Calculated properties

## wz-AlN:Mg,Hf with 8.33% Mg and 8.33% Hf as percentages of all cation sites, (0001) layer under equibiaxial strain of -3%, one Al40Mg4Hf4N48 special quasi-random cell, domain-wall-free polarity inversion through the h-BN-like layered structure
r²SCAN+rVV10 results
mean anion travel with respect to the cation sublattice: 1.265 angstrom
average effective charge carried by an anion during switching: -2.91 e

## HfO2:(La,Nb) in the polar Pca2₁ phase, on 6.25% and 6.25% of cation sites respectively, ε = -2% (biaxial), (001) film, Hf28La2Nb2O64 SQS supercell, uniform P reversal along the tetragonal-mediated path
r²SCAN+rVV10 results
mean anion travel with respect to the cation sublattice: 0.586 angstrom
average effective charge carried by an anion during switching: -2.03 e

## polar orthorhombic (Pca21) Hf0.5Zr0.5O2 with Al on 3.12% of the cation sites, Sc on 3.12% of the cation sites and compensating vacancies on 1.56% of the O sites, stress-free, one quasi-random Hf15Zr15AlScO63 cell, uniform polarization reversal with the polar and spacer layers swapping roles
r²SCAN+rVV10 results
mean anion travel with respect to the cation sublattice: 0.512 angstrom
average effective charge carried by an anion during switching: -1.95 e

## wz-AlN:Mg,Zr with 8.33% Mg and 8.33% Zr as percentages of all cation sites, (0001) layer under equibiaxial strain of -2%, one Al40Mg4Zr4N48 special quasi-random cell, domain-wall-free polarity inversion through the h-BN-like layered structure
r²SCAN+rVV10 results
mean anion travel with respect to the cation sublattice: 1.221 angstrom
average effective charge carried by an anion during switching: -2.93 e

## ZrO2:(Al,W) in the polar Pca2₁ phase, on 6.25% and 3.12% of cation sites respectively, σ = 0, Zr29Al2WO64 SQS (one configuration), homogeneous P reversal through P4_2/nmc
r²SCAN+rVV10 results
remark: the tetragonal structure is distorted
mean anion travel with respect to the cation sublattice: 0.475 angstrom
average effective charge carried by an anion during switching: -1.95 e

## wz-AlN:Zn,Si with 16.7% Zn and 16.7% Si as percentages of all cation sites, (0001) layer under equibiaxial strain of +3%, one Al32Zn8Si8N48 special quasi-random cell, domain-wall-free polarity inversion through the h-BN-like layered structure
r²SCAN+rVV10 results
mean anion travel with respect to the cation sublattice: 1.110 angstrom
average effective charge carried by an anion during switching: -3.05 e

## aluminum- and gadolinium-doped Pca2_1 Hf0.5Zr0.5O2 with the two dopants on 3.12% and 3.12% of the cation sites respectively and 1.56% of the O sites vacant for charge compensation, at zero stress, one Hf15Zr15AlGdO63 SQS realization, spatially uniform switching, roles of polar and spacer layers exchanged
r²SCAN+rVV10 results
mean anion travel with respect to the cation sublattice: 0.513 angstrom
average effective charge carried by an anion during switching: -1.95 e

## cerium-doped HfO2 in the polar Pca2_1 phase, Ce on 12.5% of cation sites, ε = +2% (biaxial), (111) film, Hf28Ce4O64 SQS supercell, uniform P reversal along the tetragonal-mediated path
r²SCAN+rVV10 results
mean anion travel with respect to the cation sublattice: 0.496 angstrom
average effective charge carried by an anion during switching: -1.92 e

## wz-GaN:Zn,Zr with 16.7% Zn and 16.7% Zr as percentages of all cation sites, (0001) layer under equibiaxial strain of -2%, one Ga32Zn8Zr8N48 special quasi-random cell, domain-wall-free polarity inversion through the h-BN-like layered structure
r²SCAN+rVV10 results
mean anion travel with respect to the cation sublattice: 1.328 angstrom
average effective charge carried by an anion during switching: -2.90 e

## o-Hf0.5Zr0.5O2 (Pca2_1) anion-doped with S on 1.56% of the anion sublattice, zero stress, single Hf16Zr16O63S SQS, homogeneous polarization switching via Pbcm, O ions crossing the cation planes
r²SCAN+rVV10 results
mean anion travel with respect to the cation sublattice: 0.662 angstrom
average effective charge carried by an anion during switching: -2.04 e

## Hf0.5Zr0.5O2:(La,Ta) in the polar Pca2₁ phase, on 6.25% and 6.25% of cation sites respectively, (001) thin film, in-plane biaxial strain -2%, one Hf14Zr14La2Ta2O64 quasirandom supercell, homogeneous ferroelectric switching along the polar/spacer layer-exchange path
r²SCAN+rVV10 results
mean anion travel with respect to the cation sublattice: 0.586 angstrom
average effective charge carried by an anion during switching: -2.04 e

## polar Pca2₁ phase of ZrO2 with 6.25 cat.% Lu and compensating vacancies on 1.56% of O sites, uniform cation-plane-crossing switching path through Pbcm (oxygen crosses), (001) film, ε_biax = +2%, one quasirandom Zr30Lu2O63 cell
r²SCAN+rVV10 results
mean anion travel with respect to the cation sublattice: 0.742 angstrom
average effective charge carried by an anion during switching: -2.07 e